Simulation summary

| Crystal | Case | Theory | Remark | Result |
|---|---|---|---|---|
| gas-phase reaction SiH₃N(CH₃)₂ + Ga(CH₃)₃ → SiH₂(CH₃)(N(CH₃)₂) + GaH(CH₃)₂ | - | PBE0-D3(BJ)//ωB97X-D3(BJ) | not checked against measurements | activation enthalpy at 298 K (from separated reactants, singlet path) 61.9 kJ/mol |
| homogeneous gas reaction OsO₄ + HI → OsO₃(OH)I (addition route) | - | PW6B95-D3(BJ)//ωB97X-D3(BJ) | not checked against measurements | activation enthalpy at 298 K (from separated reactants, singlet path) 79.0 kJ/mol |
| homogeneous gas-phase protolytic reaction between Mo(CH₃O)Cl₄ and CH₃OH producing Mo(CH₃O)₂Cl₃ and HCl | - | ωB97M-V//ωB97X-D3(BJ) | this method missed its lab check on activation energies | activation enthalpy at 298 K (from separated reactants, doublet path) -15.8 kJ/mol |
| gas-phase ligand-exchange reaction AlH(CH₃)₂ + SiH(CH₃)₃ → AlH₂(CH₃) + Si(CH₃)₄ | - | ωB97M-V//ωB97X-D3(BJ) | not checked against measurements | activation enthalpy at 298 K (from separated reactants, singlet path) 89.7 kJ/mol |
| gas-phase oxidative addition IrCp(CO) + GeH4 → IrH(GeH3)Cp(CO) | - | r²SCAN-D4//ωB97X-D3(BJ) | the same calculation in ωB97M-V missed its lab check on activation energies; strong spin-orbit coupling is left out | activation enthalpy at 298 K (from separated reactants, triplet path) -1.0 kJ/mol |
| gas-phase ligand-exchange reaction ReCl₅ + SiH₂Cl₂ → ReHCl₄ + SiHCl₃ | - | PW6B95-D3(BJ)//ωB97X-D3(BJ) | not checked against measurements; strong spin-orbit coupling is left out | activation enthalpy at 298 K (from separated reactants, triplet path) 48.3 kJ/mol |
| gas-phase reaction Pt(CH₃)₂(cod) + N₂H₄ → Pt(CH₃)₂(NH₂)₂(cod) | cod: 1,5-cyclooctadiene | PBE0-D3(BJ)//ωB97X-D3(BJ) | the same calculation in ωB97M-V missed its lab check on activation energies; spin-contaminated | activation enthalpy at 298 K (from separated reactants, singlet path) 263.0 kJ/mol |
| gas-phase reaction CpTa(CO)4 + HCOOH → Ta(HCOO)(CO)₄ + C5H6 | - | PBE0-D3(BJ)//ωB97X-D3(BJ) | the same calculation in ωB97M-V missed its lab check on activation energies | activation enthalpy at 298 K (from separated reactants, singlet path) 134.8 kJ/mol |
| homogeneous gas-phase protolytic reaction between SiHI₂N(CH₃)₂ and HI producing SiI₃N(CH₃)₂ and H₂ | - | ωB97M-V//ωB97X-D3(BJ) | this method missed its lab check on activation energies | activation enthalpy at 298 K (from separated reactants, singlet path) 148.9 kJ/mol |
| gas-phase ligand-exchange reaction HfH₂(CH₃O)₂ + AlH₃ → HfH₃(CH₃O) + AlH₂(CH₃O) | - | PBE0-D3(BJ)//ωB97X-D3(BJ) | not checked against measurements; the saddle lies below the separated products | activation enthalpy at 298 K (from separated reactants, singlet path) -68.8 kJ/mol |
| B(CH₃)₃ + CF₃ → B(CH₂)(CH₃)₂ + CHF₃ (abstraction, gas phase) | - | CCSD(T)//ωB97X-D3(BJ) | the same calculation in ωB97M-V missed its lab check on activation energies | activation enthalpy at 298 K (from separated reactants, doublet path) 28.3 kJ/mol |
| the gas-phase ligand exchange BBr3 + SiCl4 → BBr2Cl + SiBrCl3 | - | r²SCAN-D4//ωB97X-D3(BJ) | not checked against measurements | activation enthalpy at 298 K (from separated reactants, singlet path) 133.1 kJ/mol |
| homogeneous gas-phase protolytic reaction between MoO₂Br₂ and CH₃SH producing MoO₂(CH₃S)Br and HBr | - | r²SCAN-D4//ωB97X-D3(BJ) | the same calculation in ωB97M-V missed its lab check on activation energies | activation enthalpy at 298 K (from separated reactants, singlet path) 44.6 kJ/mol |
| gas-phase oxidative addition Ru(PhEt) + PH3 → RuH(PhEt)(PH2) | PhEt: ethylbenzene | r²SCAN-D4//ωB97X-D3(BJ) (ωB97X-V for some structures) | the same calculation in ωB97M-V missed its lab check on activation energies | activation enthalpy at 298 K (from separated reactants, singlet path) -140.5 kJ/mol |